Computed values

GaIrRuV [F-43m], pressure: 3 GPa by HSE06 hybrid DFT => magnetization M 0.3 Bohr magnetons per atom
AlEuGe2In [P3m1] by r2SCAN meta-GGA => magnetization M 1.4 Bohr magnetons per atom